DFT results

gas-phase abstraction MoH2(EtCp)2 + CH3 → MoH2(cyclo[C(CHCH3)CHCHCHCH])(EtCp) + CH4 by transition-state theory with Eckart tunneling on r²SCAN-D4//ωB97X-D3(BJ) (remark: not checked against measurements) -> log10 of the rate constant in cm³ molecule⁻¹ s⁻¹ (100 °C, high-pressure limit) -16.0, log10 of the rate constant in cm³ molecule⁻¹ s⁻¹ (200 °C, high-pressure limit) -15.5, log10 of the rate constant in cm³ molecule⁻¹ s⁻¹ (300 °C, high-pressure limit) -15.1, log10 of the rate constant in cm³ molecule⁻¹ s⁻¹ (400 °C, high-pressure limit) -14.8
a-In–Ga–Zn–O with cation ratio In:Ga:Zn = 2:1:3, Zn atom (bonded to 4 O at 1.90 to 1.98 Å), defect-free, melt-quenched sample 7 by DFT-r2SCAN (remark: such values missed their lab check; a learned potential made the glass) -> quadrupole coupling C_Q of ⁶⁷Zn 11.7 MHz, field-gradient asymmetry η 0.66
amorphous InGaO_x (In/Ga = 1/5), O atom (bonded to 1 In and 2 Ga; 3.80 Å from the defect) at interstitial H (charge +1; as a hydroxyl; nearest metals Ga at 2.5 Å, Ga at 2.6 Å, In at 2.8 Å, Ga at 2.8 Å and Ga at 2.8 Å) by HSE06 on r²SCAN geometries (remark: such values missed their lab check; a learned potential made the glass; includes a lasting rearrangement of the glass) -> quadrupole coupling C_Q of ¹⁷O 5.06 MHz
monoclinic ZrO₂, Hf–Ge defect pair (HfZr–GeZr), charge +1, spin 1/2, about C1 symmetry, nucleus: O with 1 Ge at 1.92 Å, 1 Hf at 2.26 Å and 2 Zr at 2.28 to 2.79 Å, 2.46 Å from the atom with the most spin by r²SCAN on HSE06 geometries -> quadrupole coupling eQVzz/h of ¹⁷O -4.24 MHz, net spin on the atom (in its Voronoi cell) 0.116 electrons
twofold-coordinated N with a dangling bond (bonded to two Si) near the Si₃N₄/Si(001) interface, 0.0 Å into the Si from interface 2, total charge -1, reaction: N-H + H in a bond of the channel → bare N + H2 by HISS (remark: one path at one site in one model; the bonds that change differ from those named; the end is hardly a minimum; not checked against measurements) -> reverse barrier 0.07 eV, reaction energy (final less initial state) 1.28 eV
diamond-cubic Ge, Li–Ga defect pair (Liᵢ–Ga_Ge), at the measured lattice, charge 0, C3v symmetry, local vibrational mode: the 2nd highest of 2, 2-fold degenerate by DFT-r2SCAN -> harmonic wavenumber 367 cm-1, harmonic wavenumber (64-site cell, one k-point) 370 cm-1, harmonic wavenumber (⁶Li in place of ⁷Li at the defect's Li) 391 cm-1
third transition state in the aqueous cleavage of the Ge-Ge bond of Ge(OH)3-GeH3 (a cluster model of germanium) by HF with H3O⁺, 3 further explicit waters, etchant at 1 mol/L, its parts already together, associative path; at this point: H transfer by ωB97M-V/SMD//B3LYP-D4 -> intrinsic atomic orbital charge on the central Ge 1.88 e, intrinsic atomic orbital charge on the leaving Ge -0.18 e
amorphous In-Ga oxide (In:Ga = 1:2), O atom (bonded to 1 In and 2 Ga; 2.61 Å from the defect) at interstitial H (charge +1; as a hydroxyl; nearest metals Ga at 2.3 Å, In at 2.6 Å, In at 2.6 Å, Ga at 2.7 Å and Ga at 2.7 Å) by DFT-r2SCAN (remark: such values missed their lab check; a learned potential made the glass; the sign means little, as η is near 1) -> quadrupole coupling C_Q of ¹⁷O -5.06 MHz, field-gradient asymmetry η 0.97
bare Ru(0001), C atom (bonded to O and Co; one of 2 alike) of intact adsorbed dicobalt hexacarbonyl tert-butylacetylene, coverage 0.63 per nm² by r²SCAN ΔSCF on r²SCAN+rVV10 geometries (remark: its lab check passed, but had no case like this; partly dissociated, with a bond stretched by over 18%) -> core-level C 1s binding energy (from the Fermi level, calibrated to one measured line) 285.90 eV
hexagonal GaN, Li–In defect pair (LiGa–InGa), charge 0, spin 1, about C1 symmetry, nucleus: In with 4 N at 2.09 to 2.12 Å, part of the defect, 3.81 Å from the atom with the most spin by DFT-HSE06 (remark: the isotropic part lacks core polarization) -> principal ¹¹⁵In hyperfine value (smallest in size) -10.6 MHz, principal ¹¹⁵In hyperfine value (middle in size) -16.1 MHz, principal ¹¹⁵In hyperfine value (largest in size) -16.4 MHz
bare TiN(100), Ta atom (in C12H29N3Ta; bonded to 3 N, and to N of the surface) of the adsorbed product of the step Ta(NtBu)(NEt2)3 → Ta(NtBu)(NEt2)2* + NEt2*, coverage 0.86 per nm² by PBEsol ΔSCF on r²SCAN+rVV10 geometries (remark: its lab check passed, but had no case like this; its calibration, in a metal, may not carry over; the product may have lower forms; less sure for a transition metal in a compound) -> core-level Ta 4f7/2 binding energy (from the Fermi level, calibrated to one measured line) 23.76 eV
bixbyite In2O3 (space group Ia-3), Zn on In's site next to Zr on In's site, in its lowest form at each charge by DFT-HSE06 (remark: the pair may not be bound; not checked against measurements) -> transition level above valence band (+2/+1) 0.17 eV, pressure coefficient of the transition level's height above the valence band (+2/+1) -13 meV/GPa, pressure coefficient of the transition level's depth below the conduction band (+2/+1) 50 meV/GPa
polar orthorhombic (Pca21) Hf₀.₅Zr₀.₅O₂ with Se on 1.56% of the anion sites, zero pressure, single Hf₁₆Zr₁₆O₆₃Se SQS realization, uniform (no nucleation or domain walls) switching through the tetragonal phase by DFT-r2SCAN (remark: not checked against measurements; the tetragonal structure is distorted) -> switching barrier 70.7 meV per formula unit, energy of the reversed state relative to the start, with the dopants left in place 5.1 meV per formula unit, spontaneous polarization (half the charge switched along c) 52.4 μC/cm²
hydroxylated (1̄11) surface of monoclinic HfO₂ with 2.3 terminal and 2.3 bridging OH groups per nm², surface Hf atom (bonded to 6 O and H, and to C of the adsorbate; 1.8 Å below the adsorbate-free surface's top heavy atom) beside intact adsorbed BMe3, adsorption density 0.76 nm⁻² by r²SCAN ΔSCF on r²SCAN+rVV10 geometries (remark: its lab check passed, but had no case like this; less sure for a transition metal in a compound) -> core-level Hf 4f7/2 binding-energy shift (relative to the substrate's own line) 0.18 eV, initial-state part of the Hf 4f7/2 shift (relative to the substrate's own line) 0.14 eV, final-state (screening) part of the Hf 4f7/2 shift (relative to the substrate's own line) 0.04 eV
PbZrO3 (space group Pbam), Co on Pb's site, on the 4g site with 4 O neighbours at a mean 2.50 Å by r²SCAN with HSE06 band edges (remark: less sure for a partly filled d or f shell; the carriers may be the host's own; a charge may not be stable; the host's gap is unsure; this method missed its lab check) -> transition level above valence band (+4/+3) 0.37 eV, transition level below conduction band (+4/+3) 3.49 eV
interstitial O near the Al₂O₃/In₀.₅Ga₀.₅As(001) interface, the In₀.₅Ga₀.₅As being As-terminated, 2.9 Å into the amorphous Al2O3 from interface 1, the upper As-terminated (001) face of In0.5Ga0.5As against Al2O3, bonded to 3 Al at charge -2 by DFT-HSE06 (remark: one site in one model; the defect moves or rebonds away from this site) -> net spin moment (charge state -2) 0.00 μB, length of the O atom's shortest bond, to Al (charge state -2) 1.785 Å, intrinsic atomic orbital (IAO) charge of the O atom (charge state -2) -0.89 e
BAs (F-43m) at a substitutional Zn doping level of 5.7×10²⁰ cm⁻³ (B-site dopant fraction x = 1.56%), periodic dopants in the neutral charge state, lattice vectors of the r2SCAN-relaxed undoped host, spin-orbit effects omitted by LAK on r²SCAN geometries (remark: not checked against measurements) -> Fermi level below the valence band edge (undoped host with as many holes in rigid bands) 0.249 eV, density of states at the Fermi level (undoped host with as many holes in rigid bands) 3.6e+21 per eV per cm³
α-cristobalite SiO2(101) with 4.9 single silanols per nm², surface O atom (bonded to H and Si, and to Co of the adsorbate; donating an H bond to O; 0.1 Å below the adsorbate-free surface's top heavy atom) beside the adsorbed product of the step O-Co(C5H5)* + H2S → O-Co(SH)* + CpH (earlier: CoCp2 binds at O-H and loses Cp as CpH), coverage 0.61 per nm² by HSE06 ΔSCF on r²SCAN+rVV10 geometries (remark: its lab check passed, but had no case like this; the product may have lower forms) -> core-level O 1s binding energy (from the vacuum level of the adsorbate-free surface, calibrated to one measured line) 539.45 eV, core-level O 1s binding-energy shift (relative to the substrate's own line) 1.50 eV
reactant complex for gas-phase abstraction from ReF₆ by CH₃ to give ReF₅ and CH₃F, 2S+1 = 3 by ωB97X-D3(BJ) -> entropy at 298 K and 1 bar relative to the separated reactants -57.1 J/(mol K), total Hirshfeld charge on the first reactant's atoms 0.00 e, net spin population on the first reactant's atoms 1.03
N1 Nb1 (space group P6̄m2), vacancy-mediated Hf diffusion, substitutional on the Nb site, paired with V_Nb by DFT-r2SCAN (remark: this method missed its lab check) -> activation energy of diffusion at a fixed vacancy concentration 2.74 eV
MgCl₂(101̄4), reaction Mg(acnac)2* → Mg vacancy + Mg(acnac)2(g) (acnac = 4-iminopent-2-en-2-olate) at a top Mg atom (originally bonded to 5 Cl), 1.56 nm² surface cell by r²SCAN+rVV10 (remark: not checked against measurements) -> desorption energy of the etch product 2.57 eV
the aqueous cleavage of the Si-N bond of SiF3-NHSiH3 (a cluster model of silicon nitride) by water, no further explicit waters, etchant at 1 mol/L, an alternative to the lowest path found, associative path by PBE0-D3(BJ)/SMD//B3LYP-D4 (remark: this method missed its lab check; ωB97M-V's Si-N barriers are far below those from measured etch rates) -> Gibbs energy barrier at 25 °C (largest rise from the reactants or any minimum reached first) 98.2 kJ/mol
amorphous Si3N4 with 4.3 NH2 and 4.3 NH per nm², etch step (*N)2(*NH)SiF + HCl(g) → (*N)(*NH)SiClF + *NH (HCl breaking the Si-N back bond (to *N)), at the Si that starts bonded to F at 1.61, N at 1.70, N at 1.78 and N at 1.82 Å, whose 1.78 Å bond breaks, 1.16 nm² cell by RPBE//r²SCAN+rVV10 (remark: not checked against measurements; its edge-sharing tetrahedra may be unusually reactive; one patch of a glass that a learned potential made; one site of one small amorphous model; the surface is metastable, as it has a lower form) -> reaction energy (from the separated reactants to the product) -0.26 eV
gaseous CoCp(PMe3)⁺, cation of: (cyclopentadienyl)(trimethylphosphine)cobalt by ωB97M-V//ωB97X-D3(BJ) -> ground-state spin multiplicity 4